| Compound | System | Functional | Remark | Modification-induced vacuum level shift, measured against the potential deep inside the slab [eV] |
|---|---|---|---|---|
| (2×1) Si(100) with H on every dimer atom, one each, after 3.4 nm⁻² of the H is displaced by I | simulation cell with a 1.18 nm² cross-section parallel to the surface | HSE06//r2SCAN+rVV10 | r2SCAN+rVV10 missed its lab check on level shifts | 0.57 |
| hydroxylated monoclinic HfO₂(1̄11) surface bearing 2.3 terminal OH/nm² and 2.3 bridging OH/nm², after 3.1 OH/nm² were substituted by Cl | simulation cell with a 1.31 nm² cross-section parallel to the surface | HSE06//r2SCAN+rVV10 | - | 0.56 |